{"formula": "orthorhombic As1 P2 Sb1 Y4", "sg": "#65", "xc": "DFT-HSE06", "remark": "doubtful: it includes the strain energy of another functional's geometry", "excess enthalpy over a mechanical mixture of Cmmm Y4As3Sb and Cmmm Y4P3Sb [meV atom⁻¹]": 16.90}